First-principles data

Q: What does r2SCAN on HSE06 geometries give for a W–Ga defect pair (W_Hf–Ga_Hf) in ordered Hf0.5Zr0.5O2 (Pc) (polar orthorhombic phase, Hf and Zr in alternate (001) planes, charge -1, spin 1, about C1 symmetry, nucleus: Zr with 7 O at 2.02 to 2.31 Å, 3.41 Å from the atom with the most spin) (remark: hardly checked against measurements for such a metal; the isotropic part is numerically unsure by about 3 MHz; the isotropic part lacks core polarization; in a test radical the isotropic part was over 25% off the all-electron value)?
A: The ⁹¹Zr isotropic hyperfine coupling constant is -4.92 MHz.

Task: estimate the DD-PBE0 on HSE06 geometries result for Sr at the Zr position in m-zirconia (charge -1, spin 1/2, about C1 symmetry, nucleus: Zr with 7 O at 2.03 to 2.44 Å, 2.04 Å from the atom with the most spin) (remark: this charge is never the stable one; the isotropic part is numerically unsure by about 3 MHz; the isotropic part lacks core polarization).
Answer: ⁹¹Zr isotropic hyperfine coupling constant 13.8 MHz